fluorinated anatase TiO2(101), with 5.2 terminal F and 5.2 bridging F per nm², after adsorbing 6.9 HF per nm², 1.16 nm² cell; r2SCAN+rVV10 (remark: a rebuilt layer, which a real surface needn't reach; from a provisional projection); mean ICOHP of the intact back bonds to F, O before the modification (surface Ti bonded to 1 F of the added atoms) -4.16 eV; mean ICOHP of the intact back bonds to F, O after the modification (surface Ti bonded to 1 F of the added atoms) -4.43 eV